Calculated properties

NiCoPS3 (space group Pmn21) by r2SCAN+rVV10 -> maximum local magnetic moment 1.23 Bohr magnetons, μ_0M_s 0.00 T, energy of the lowest non-ferromagnetic order relative to the ferromagnetic state -37 meV per magnetic atom
ScCsBr3 (space group P63/mmc, no. 194) by r2SCAN+rVV10 -> maximum local magnetic moment 0.35 Bohr magnetons, μ_0M_s 0.00 T, energy of the lowest non-ferromagnetic order relative to the ferromagnetic state -6 meV per magnetic atom
TbS2 (space group P21/c, no. 14) by HSE06 (remark: 4f levels left out) -> Eg^HSE06 0.96 eV
BiAc2LiO6 (space group P21/c, no. 14) by r2SCAN -> cell volume per atom 14 A^3/atom